Simulation summary

We ran r²SCAN on the (010) facet of monoclinic InGaNAs (No. 8) (slab thickness = 5.5 Å) and found that its E_vac − E_CBM is 4.30 eV.
We ran r²SCAN on the (010) surface of Ba2GeBi2 (C2/m) (6.9 Å film) and found that its E_vac − E_CBM is 2.82 eV.
When the (010) facet of monoclinic AcCN2F (No. 11) (slab thickness = 12.3 Å) is calculated with r²SCAN, the E_vac − E_CBM is 0.81 eV.
When the (010) surface of Ga2AlAsTe3 (Cm) (4.1 Å film) is calculated with GGA-PBEsol, the E_vac − E_CBM is 3.81 eV.
When the (100) surface of orthorhombic TlO4Cl (Pnma) (9.3 Å film) is calculated with HSE, the E_vac − E_CBM is 2.06 eV.
We ran GGA-PBEsol on the (11-20) facet of rhombohedral silver(I) chloride (No. 160) (slab thickness = 4.2 Å) and found that its E_vac − E_CBM is 3.97 eV. As measured, AgCl (Fm-3m) has an electron affinity of 3 eV.
When the (110) facet of orthorhombic In2AlP3 (No. 36) (slab thickness = 4.0 Å) is calculated with GGA-PBEsol, the E_vac − E_CBM is 3.55 eV.
When the (110) surface of Rb4KF5 (I4/m) (12.4 Å film) is calculated with DFT-LDA, the E_vac − E_CBM is 1.09 eV.